Compound; Symmetry; Case; Theory; Result
cubic MoBaO3; -; uniaxially strained by +1% along [001]; HSE06 hybrid DFT; "N(E) within ~0.2 eV of E_F 0.321 states/eV per atom; strain energy 0.357 meV atom⁻¹; uniaxial normal stress (compression negative) 1.197 GPa"
CoTa4Si; I422, No. 97; uniaxially strained by +0.8% along [110]; HSE06 hybrid DFT; frequency of the lowest Γ-point optical mode (negative values denote imaginary frequencies) 84.08 cm⁻¹
cubic AlNaCs2F6; Fm-3m, No. 225; -1% equibiaxial strain in (001); PET-OMat-S (machine-learned potential); frequency of the lowest Γ-point optical mode (negative values denote imaginary frequencies) 78.33 cm⁻¹
CuNiCo; I4mm, No. 107; -; EAM (force field); "elastic stiffness c44 104.3 GPa; Hill-averaged Poisson ratio 0.304; longitudinal acoustic velocity (polycrystalline average) 5.316 km/s; isotropic aggregate V_S 2.821 km/s; Debye temperature from elastic constants 418.6 K"